L21 Fe$_2$SiZr by B1WC => computed widest gap in the density of states around E$_F$ 1.762 eV, computed occupied-unoccupied gap 1.762 eV
Pt3CdO6 [Cmmm] by HSE06 => computed widest gap in the density of states around E$_F$ 1.233 eV, computed occupied-unoccupied gap 1.233 eV